DFT results

formula, symmetry, theory, result
K₃ZrIr₂O₉, "P6₃/mmc, no. 194", DFT (r2SCAN), nearest-neighbour bond length d(Ir–O) 1.91 Å; nearest-neighbour bond length d(Zr–O) 2.08 Å; nearest-neighbour bond length d(K–O) 2.84 Å
GeCPH6Cl3, P1, r2SCAN+rVV10, formation energy relative to the convex hull 0.0 meV atom⁻¹; cohesive energy 3.27 eV/atom; mass density 2.12 g/cm³
NaTl2IrF6, Fm-3m, hybrid DFT (HSE06), calculated direct gap E_g^dir 3.65 eV; calculated E_g^SOC 3.09 eV; calculated minimum direct band gap with spin-orbit coupling 3.09 eV
Pd₃Zn₂Al, "P-3m1, no. 164", DFT (r2SCAN), DOS at the Fermi level 0.36 per eV per atom
Hf₃Ru₃SiP₂, "P-62m, no. 189", DFT (r2SCAN), modulus of rigidity 115 GPa; Young modulus 295 GPa; Poisson's ratio ν 0.29; mass density 11.4 g/cm³; bulk modulus 230 GPa; universal anisotropic index 0.10
Rb3Li2UBr9, P-3m1, hybrid DFT (HSE06), calculated band gap E_g 2.89 eV
C4H2ClF6N3O, P-1, r2SCAN+rVV10 shifted to the HSE06 gap, refractive index extrapolated to infinite wavelength 1.62; high-frequency dielectric constant 2.63; real refractive index (589 nm) 1.66; long-wavelength Δn 0.374; birefringence at 589 nm 0.441; Abbe number 22
AlPTe₄, "P-42c, no. 112", r2SCAN+rVV10, average Bader volume of Al 7.8 Å³; average Bader volume of P 21.2 Å³; average Bader volume of Te 44.4 Å³
Sr₂Pt₄InAs₃, "P-4m2, no. 115", DFT (r2SCAN), nearest-neighbour bond length d(Pt–As) 2.47 Å; nearest-neighbour bond length d(Pt–In) 2.66 Å; nearest-neighbour bond length d(Sr–Pt) 3.35 Å
Y₂Zn₅Ge, "Cmcm, no. 63", DFT (r2SCAN), reflectivity at 450 nm 51 %; reflectivity at 550 nm 51 %; reflectivity at 633 nm 55 %; reflectivity at 650 nm 56 %
Ag₃TaTe₄, "P-43m, no. 215", r2SCAN+rVV10, per-atom electron population of the occupied Ag(4d) states 9.8; occupied Ag 4d band center relative to the valence band maximum -4.41 eV; per-atom electron population of the occupied Ta(5d) states 4.0; occupied Ta 5d band center relative to the valence band maximum -2.50 eV; per-atom electron population of the occupied Te(5s) states 1.8; occupied Te 5s band center relative to the valence band maximum -11.23 eV
Ag3SbS4, Pmn21, DFT (r2SCAN), elastic tensor component C11 63.4 GPa; elastic tensor component C12 43.2 GPa; elastic tensor component C13 36.5 GPa; elastic tensor component C22 68.3 GPa; elastic tensor component C23 43.8 GPa; elastic tensor component C33 81.2 GPa
BaAg2SnSe3S, P1, r2SCAN+rVV10, ratio of bulk to shear moduli (K/G) 2.45; compressional wave velocity 3.21 km s⁻¹; shear wave velocity 1.65 km s⁻¹; average sound velocity 1.85 km s⁻¹; Debye temp. 183 K; κ_min 0.40 W/(m K)
Cu₂ZnSiTe₂Se₂, "Fmm2, no. 42", DFT (r2SCAN), mean Bader charge on copper atoms 0.31 e; mean Bader charge on zinc atoms 0.70 e; mean Bader charge on silicon atoms 1.38 e; mean Bader charge on tellurium atoms -0.46 e; mean Bader charge on selenium atoms -0.89 e
PbIBr₂, "C2/m, no. 12", r2SCAN+rVV10, formation energy relative to the convex hull 49 meV atom⁻¹; cohesive energy 2.62 eV/atom; mass density 5.13 g/cm³; heat of formation with spin-orbit effects included -0.670 eV/atom
Na₅Os₃O₁₂, "P31m, no. 157", DFT (r2SCAN), spin polarization of the current -100 %